Calculated properties

When a defect pair of an In dopant on a Ga site and a Ga interstitial in monoclinic Ga2O3 (+1 charge state, on the gallium site with 6 oxygen neighbors between 1.94 and 2.07 Å) is calculated with DFT (r2SCAN), the Bader charge of one Ga atom 4.0 Å from the defect center is 1.89 e, the Bader charge of one O atom 4.1 Å from the defect center is -1.29 e, the Bader charge of one O atom 4.2 Å from the defect center is -1.30 e and the Bader charge of one Ga atom 4.9 Å from the defect center is 1.99 e.
We ran DFT (r2SCAN) on a N-site vacancy in wurtzite GaN (P63mc) (net charge +1 e) (remark: the vacancy's electrons may be shared out unevenly) and found that its average partial charge from Bader analysis of 3 gallium atoms 1.9 Å away from the defect center is 1.25 e, its Bader charge of one Ga atom 2.0 Å from the defect center is 1.31 e and its average partial charge from Bader analysis of 12 nitrogen atoms 3.2 Å away from the defect center is -1.60 e.
When a surface Ga atom (bonded to 3 O, and to F of the adsorbate; 1.2 Å below the adsorbate-free surface's top heavy atom) beside reacted HF (split into F (on Ga) and H (on O)) on amorphous InGaZnO4 with 6.9 OH per nm² (coverage 0.86 per nm²) is calculated with r2SCAN on r2SCAN+rVV10 geometries (remark: one small patch, and a learned potential made the glass; the surface is metastable, as it has a lower form; other products may be lower), the ground-state Bader charge of Ga is 1.94 e and the Ga Bader charge (core-hole state, incl. hole charge) is 2.35 e.